Computed values

| crystal | system | functional | remark | effective coordination number of Ba | largest displacement of Ba from its ideal site [Å] | mean bond length of Zr [Å] | shortest bond of Zr [Å] | effective coordination number of Zr | largest displacement of Zr from its ideal site [Å] |
|---|---|---|---|---|---|---|---|---|---|
| (001)-oriented SrZrO3/BaZrO3 perovskite superlattice | P21/m phase, 1/1 cation-layer periodicity, no external stress | r²SCAN+rVV10 | not checked against measurements; its symmetry isn't settled | 10.3 | 0.03 | 2.097 | 2.070 | 6 | 0.04 |